Simulation summary

RbGeSbBr6 (P312) by optB88-vdW (remark: doubtful: it relaxed to a cell whose proportions differ from the given one's by over 8%) => elastic constant C13 10.57 GPa, elastic constant C33 14.42 GPa, elastic constant C44 6.11 GPa, Poisson's ratio (Hill average) 0.365, longitudinal speed of sound in a polycrystal 2.353 km/s, transverse speed of sound in a polycrystal 1.086 km/s
cubic Pt4InSn7 (P-43m) by PET-OMAD-S (machine-learned potential) => formation energy -0.49 eV per atom
monoclinic AuCdAlTe3 (Cm) by DFT (PBEsol) => bulk modulus 50 GPa
VSnS2Se2 (P-3m1) by r2SCAN+D3(BJ) (remark: without LO-TO splitting) => highest zone-center phonon 374 cm⁻¹
rhombohedral PbB2HfSe6 (R-3) by DFT (PBEsol) => elastic constant C13 38.83 GPa, elastic constant C33 46.40 GPa, elastic constant C44 19.37 GPa, Poisson's ratio (Hill average) 0.327, longitudinal speed of sound in a polycrystal 3.589 km/s, transverse speed of sound in a polycrystal 1.821 km/s
hexagonal GeSiC2 (P-6m2), +0.5% axial strain in the [1-100] direction by revPBE0 => calculated band gap 2.92 eV
LaIrAsO (P4/nmm) by mBEEF => volume 17.9 Å³ per atom
rhombohedral CaZnGe2 (R-3m) by DFT (PBEsol) => formation energy -0.24 eV per atom
tetragonal GaAl4As4P (I-4m2) by GFN1-xTB (tight binding) => shear modulus (Hill average) 30.43 GPa, Young's modulus (Hill average) 78.99 GPa, elastic constant C11 112.6 GPa, elastic constant C12 30.70 GPa, elastic constant C13 52.13 GPa, elastic constant C33 91.53 GPa
LaHg3Al (I4mm), -0.5% biaxial strain in the (001) plane by r2SCAN meta-GGA => lowest optical phonon at the zone centre (negative if imaginary) 35.77 cm⁻¹
orthorhombic GdGaAl3 (Fmm2) by HISS => volume 19.5 Å³ per atom
monoclinic KCl2 (C2/m) by BEEF-vdW => volume 34.2 Å³ per atom